Computed values

* interstitial Sn atom in fluorinated silicate glass (SiOF) containing 7% F, averaged over cells with only the lowest-energy site of each counted: DD-PBE0 on r²SCAN geometries (remark: not checked against measurements; the glass is a bond-switching model) transition level ε(+2/+1) measured from the VBM 4.99 eV, transition level ε(+1/0) measured from the VBM 6.84 eV
* dissociation of [Cu(C₅H₇O₂)(H₂O)₄]⁺ into [Cu(C₅H₇O₂)(OH)(H₂O)₃] and H⁺ in aqueous solution, ligand, in any protonation state: acetylacetonate: PBE0-D3(BJ)/SMD//B3LYP-D4 with 12 explicit outer waters (remark: the same calculation in ωB97M-V/SMD missed its lab check; the method's mean absolute error on like measurements is 2.2 log units) acid dissociation exponent at 25 °C 6.2